Computed values

Calculations on PSeBr (P2₁/c, #14) with r2SCAN+rVV10 shifted to the HSE06 gap yield a refractive index in the long-wavelength limit of 2.44, an electronic part of the relative permittivity (ε_el) of 5.96, a real part of the complex refractive index at 589 nm of 2.62, a long-wavelength birefringence of 0.274, an optical birefringence at 589 nm of 0.344 and a photon energy at which the direct absorption coefficient reaches 1 μm⁻¹ of 2.73 eV.

Calculations on Rb2Sc2SnS6 (C2/m) with r2SCAN+rVV10 shifted to the HSE06 gap yield a refractive index in the long-wavelength limit of 2.29, an electronic part of the relative permittivity (ε_el) of 5.26, a real part of the complex refractive index at 589 nm of 2.48, a long-wavelength birefringence of 0.200, an optical birefringence at 589 nm of 0.323 and a photon energy at which the direct absorption coefficient reaches 1 μm⁻¹ of 2.67 eV.

With r2SCAN shifted to the HSE06 gap, we obtain for Sb₂P₅O₁₆ (Pc, #7) a refractive index in the long-wavelength limit of 1.67, an electronic part of the relative permittivity (ε_el) of 2.79, a real part of the complex refractive index at 589 nm of 1.84, a long-wavelength birefringence of 0.110, an optical birefringence at 589 nm of 0.354 and a photon energy at which the direct absorption coefficient reaches 1 μm⁻¹ of 2.18 eV.

Experimentally, MnO2 (P42/mnm) has a refractive index of 2.4 (pyrolusite, at 589 nm). With r2SCAN+U shifted to the HSE06 gap, we obtain for β-MnO₂ a refractive index in the long-wavelength limit of 2.82, an electronic part of the relative permittivity (ε_el) of 7.94, a real part of the complex refractive index at 589 nm of 3.19, a long-wavelength birefringence of 0.129, an optical birefringence at 589 nm of 0.019 and a photon energy at which the direct absorption coefficient reaches 1 μm⁻¹ of 2.31 eV.

Experimentally, Fe3(PO4)2·4H2O (P21/c) has a refractive index of 1.675 (ludlamite, at 589 nm, single tabulated value) and a size of the birefringence of 0.04 (ludlamite, single crystal, at 589 nm). With r2SCAN+U shifted to the HSE06 gap, we obtain for ludlamite (Fe₃(PO₄)₂·4H₂O) a refractive index in the long-wavelength limit of 1.67, an electronic part of the relative permittivity (ε_el) of 2.78, a real part of the complex refractive index at 589 nm of 1.68, a long-wavelength birefringence of 0.028, an optical birefringence at 589 nm of 0.029 and an Abbe number (ν_d) of 57.

With r2SCAN+U shifted to the HSE06 gap, we obtain for MnFe5(PO4)6 (P1) a refractive index in the long-wavelength limit of 1.87, an electronic part of the relative permittivity (ε_el) of 3.50, a real part of the complex refractive index at 589 nm of 1.97, a long-wavelength birefringence of 0.056, an optical birefringence at 589 nm of 0.082 and a photon energy at which the direct absorption coefficient reaches 1 μm⁻¹ of 2.38 eV.

Calculations on Na₃LiAt₄ (Cmmm, #65) with r2SCAN shifted to the HSE06 gap + SOC yield a refractive index in the long-wavelength limit of 2.07, an electronic part of the relative permittivity (ε_el) of 4.28, a real part of the complex refractive index at 589 nm of 2.20, a long-wavelength birefringence of 0.001, an optical birefringence at 589 nm of 0.001 and a photon energy at which the direct absorption coefficient reaches 1 μm⁻¹ of 2.58 eV.

With r2SCAN shifted to the HSE06 gap + SOC, we obtain for LiGaPo2 (I-42d) a refractive index in the long-wavelength limit of 3.18, an electronic part of the relative permittivity (ε_el) of 10.1, a real part of the complex refractive index at 589 nm of 3.18, a long-wavelength birefringence of 0.117, an optical birefringence at 589 nm of 0.089 and a photon energy at which the direct absorption coefficient reaches 1 μm⁻¹ of 0.77 eV.

With r2SCAN+U shifted to the HSE06 gap, we obtain for Ca₅VO₆ (C2/m, #12) a refractive index in the long-wavelength limit of 1.92, an electronic part of the relative permittivity (ε_el) of 3.70, a real part of the complex refractive index at 589 nm of 1.97, a long-wavelength birefringence of 0.004, an optical birefringence at 589 nm of 0.005 and an Abbe number (ν_d) of 25.

Calculations on LiAcAsH (P4/nmm) with r2SCAN shifted to the HSE06 gap yield a refractive index in the long-wavelength limit of 3.09, an electronic part of the relative permittivity (ε_el) of 9.54, a real part of the complex refractive index at 589 nm of 4.03, a long-wavelength birefringence of 0.031, an optical birefringence at 589 nm of 0.883 and a photon energy at which the direct absorption coefficient reaches 1 μm⁻¹ of 1.32 eV.

With r2SCAN shifted to the HSE06 gap, we obtain for Sr₂Ti₆O₁₁N₂ (Cm, #8) a refractive index in the long-wavelength limit of 2.27, an electronic part of the relative permittivity (ε_el) of 5.14, a real part of the complex refractive index at 589 nm of 2.37, a long-wavelength birefringence of 0.173, an optical birefringence at 589 nm of 0.217 and an Abbe number (ν_d) of 16.

With r2SCAN+rVV10 shifted to the HSE06 gap, we obtain for BiAuSnTe₃ (P2₁/m, #11) a refractive index in the long-wavelength limit of 4.76, an electronic part of the relative permittivity (ε_el) of 22.6, a real part of the complex refractive index at 589 nm of 5.53, a long-wavelength birefringence of 0.845, an optical birefringence at 589 nm of 0.791 and a photon energy at which the direct absorption coefficient reaches 1 μm⁻¹ of 1.20 eV.

Calculations on La₂AgInS₅ (Cmc2₁, #36) with r2SCAN shifted to the HSE06 gap yield a refractive index in the long-wavelength limit of 2.67, an electronic part of the relative permittivity (ε_el) of 7.15, a real part of the complex refractive index at 589 nm of 2.90, a long-wavelength birefringence of 0.036, an optical birefringence at 589 nm of 0.041 and a photon energy at which the direct absorption coefficient reaches 1 μm⁻¹ of 2.54 eV.

Calculations on ZnRuCl₆ (C2/m, #12) with r2SCAN+rVV10 shifted to the HSE06 gap yield a refractive index in the long-wavelength limit of 2.22, an electronic part of the relative permittivity (ε_el) of 4.93, a real part of the complex refractive index at 589 nm of 2.47, a long-wavelength birefringence of 0.374, an optical birefringence at 589 nm of 0.614 and a photon energy at which the direct absorption coefficient reaches 1 μm⁻¹ of 2.26 eV.

With r2SCAN shifted to the HSE06 gap, we obtain for CsIr(SO₄)₂ (C2/m, #12) a refractive index in the long-wavelength limit of 1.72, an electronic part of the relative permittivity (ε_el) of 2.95, a real part of the complex refractive index at 589 nm of 1.74, a long-wavelength birefringence of 0.021, an optical birefringence at 589 nm of 0.026 and an Abbe number (ν_d) of 45.

Calculations on RbHoTe2 (R-3m) with r2SCAN+rVV10 shifted to the HSE06 gap yield a refractive index in the long-wavelength limit of 2.46, an electronic part of the relative permittivity (ε_el) of 6.06, a real part of the complex refractive index at 589 nm of 2.73, a long-wavelength birefringence of 0.147, an optical birefringence at 589 nm of 0.256 and a photon energy at which the direct absorption coefficient reaches 1 μm⁻¹ of 2.97 eV.

With r2SCAN+U+rVV10 shifted to the HSE06 gap, we obtain for Rb₂Cu₂NiCl₆ (P1̄, #2) a refractive index in the long-wavelength limit of 1.78, an electronic part of the relative permittivity (ε_el) of 3.18, a real part of the complex refractive index at 589 nm of 1.82, a long-wavelength birefringence of 0.078, an optical birefringence at 589 nm of 0.097 and an Abbe number (ν_d) of 23.

Calculations on Na₂AgMnCl₅ (Cmc2₁, #36) with r2SCAN+U shifted to the HSE06 gap yield a refractive index in the long-wavelength limit of 1.72, an electronic part of the relative permittivity (ε_el) of 2.96, a real part of the complex refractive index at 589 nm of 1.75, a long-wavelength birefringence of 0.031, an optical birefringence at 589 nm of 0.034 and an Abbe number (ν_d) of 39.

Calculations on Na₂Pd(SeO₃)₂ (C2/m, #12) with r2SCAN shifted to the HSE06 gap yield a refractive index in the long-wavelength limit of 1.84, an electronic part of the relative permittivity (ε_el) of 3.39, a real part of the complex refractive index at 589 nm of 1.90, a long-wavelength birefringence of 0.241, an optical birefringence at 589 nm of 0.289 and an Abbe number (ν_d) of 19.

With r2SCAN+rVV10 shifted to the HSE06 gap, we obtain for Tl₅BrCl₄ (R3̄m, #166) a refractive index in the long-wavelength limit of 2.12, an electronic part of the relative permittivity (ε_el) of 4.49, a real part of the complex refractive index at 589 nm of 2.22, a long-wavelength birefringence of 0.002, an optical birefringence at 589 nm of 0.003 and an Abbe number (ν_d) of 13.

Calculations on ZnScAlS₄ (Imma, #74) with r2SCAN shifted to the HSE06 gap yield a refractive index in the long-wavelength limit of 2.47, an electronic part of the relative permittivity (ε_el) of 6.10, a real part of the complex refractive index at 589 nm of 2.62, a long-wavelength birefringence of 0.039, an optical birefringence at 589 nm of 0.060 and a photon energy at which the direct absorption coefficient reaches 1 μm⁻¹ of 2.71 eV.

Calculations on CsCrOsO₆ (P312, #149) with r2SCAN shifted to the HSE06 gap yield a refractive index in the long-wavelength limit of 2.77, an electronic part of the relative permittivity (ε_el) of 7.68, a real part of the complex refractive index at 589 nm of 2.02, a long-wavelength birefringence of 0.953, an optical birefringence at 589 nm of 1.035 and a photon energy at which the direct absorption coefficient reaches 1 μm⁻¹ of 1.25 eV.

With r2SCAN+rVV10 shifted to the HSE06 gap, we obtain for Rb₃Ce₂YSe₆ (C2/m, #12) a refractive index in the long-wavelength limit of 2.06, an electronic part of the relative permittivity (ε_el) of 4.22, a real part of the complex refractive index at 589 nm of 2.12, a long-wavelength birefringence of 0.088, an optical birefringence at 589 nm of 0.103 and an Abbe number (ν_d) of 24.

With r2SCAN+U+rVV10 shifted to the HSE06 gap, we obtain for RbCaFe2Br8 (P-1) a refractive index in the long-wavelength limit of 1.87, an electronic part of the relative permittivity (ε_el) of 3.49, a real part of the complex refractive index at 589 nm of 1.98, a long-wavelength birefringence of 0.026, an optical birefringence at 589 nm of 0.071 and a photon energy at which the direct absorption coefficient reaches 1 μm⁻¹ of 2.33 eV.

Calculations on Rb₂CeS₂Cl₂ (I4/mmm, #139) with r2SCAN+rVV10 shifted to the HSE06 gap yield a refractive index in the long-wavelength limit of 2.11, an electronic part of the relative permittivity (ε_el) of 4.43, a real part of the complex refractive index at 589 nm of 2.10, a long-wavelength birefringence of 0.450, an optical birefringence at 589 nm of 0.344 and a photon energy at which the direct absorption coefficient reaches 1 μm⁻¹ of 1.57 eV.

Calculations on SrAgBiSe₃ (P2₁/m, #11) with r2SCAN+rVV10 shifted to the HSE06 gap yield a refractive index in the long-wavelength limit of 3.02, an electronic part of the relative permittivity (ε_el) of 9.11, a real part of the complex refractive index at 589 nm of 3.53, a long-wavelength birefringence of 0.112, an optical birefringence at 589 nm of 0.178 and a photon energy at which the direct absorption coefficient reaches 1 μm⁻¹ of 2.10 eV.

With r2SCAN+U shifted to the HSE06 gap, we obtain for Ba₆La₂Fe₄O₁₅ (Cc, #9) a refractive index in the long-wavelength limit of 2.00, an electronic part of the relative permittivity (ε_el) of 4.01, a real part of the complex refractive index at 589 nm of 2.05, a long-wavelength birefringence of 0.033, an optical birefringence at 589 nm of 0.038 and an Abbe number (ν_d) of 27.

Calculations on K₂AgNbS₄ (Fddd, #70) with r2SCAN+rVV10 shifted to the HSE06 gap yield a refractive index in the long-wavelength limit of 2.24, an electronic part of the relative permittivity (ε_el) of 5.00, a real part of the complex refractive index at 589 nm of 2.42, a long-wavelength birefringence of 0.101, an optical birefringence at 589 nm of 0.103 and a photon energy at which the direct absorption coefficient reaches 1 μm⁻¹ of 2.69 eV.

Calculations on Rb₂Bi(IO₃)₅ (Aem2, #39) with r2SCAN shifted to the HSE06 gap yield a refractive index in the long-wavelength limit of 1.98, an electronic part of the relative permittivity (ε_el) of 3.90, a real part of the complex refractive index at 589 nm of 2.03, a long-wavelength birefringence of 0.044, an optical birefringence at 589 nm of 0.049 and an Abbe number (ν_d) of 23.

Calculations on FrMgNiF6 (Imma) with r2SCAN+U shifted to the HSE06 gap yield a refractive index in the long-wavelength limit of 1.58, an electronic part of the relative permittivity (ε_el) of 2.50, a real part of the complex refractive index at 589 nm of 1.61, a long-wavelength birefringence of 0.070, an optical birefringence at 589 nm of 0.082 and an Abbe number (ν_d) of 29.

With r2SCAN shifted to the HSE06 gap, we obtain for AgAl2O2(AsO4) (C2/c) a refractive index in the long-wavelength limit of 1.71, an electronic part of the relative permittivity (ε_el) of 2.93, a real part of the complex refractive index at 589 nm of 1.73, a long-wavelength birefringence of 0.042, an optical birefringence at 589 nm of 0.043 and an Abbe number (ν_d) of 50.

With r2SCAN shifted to the HSE06 gap, we obtain for GdNiBi (F-43m) a refractive index in the long-wavelength limit of 4.20, an electronic part of the relative permittivity (ε_el) of 17.7, a real part of the complex refractive index at 589 nm of 4.71, a photon energy at which the direct absorption coefficient reaches 1 μm⁻¹ of 1.23 eV, a calculated blueshift of the absorption onset from the bandgap of 0.87 eV and a photon energy at which the direct absorption coefficient reaches 10 μm⁻¹ of 1.49 eV.